Simulation summary

Rb<sub>6</sub>Mg<sub>2</sub>O<sub>5</sub> in P4<sub>2</sub>/mnm was studied in DFT-HSE06, where its calculated smallest valence-to-conduction band separation at the same k-point equals 2.83 eV, its calculated band gap with SOC equals 2.83 eV, its density equals 3.53 g/cm^3 and its decomposition energy (negative if stable) equals 36 meV atom⁻¹.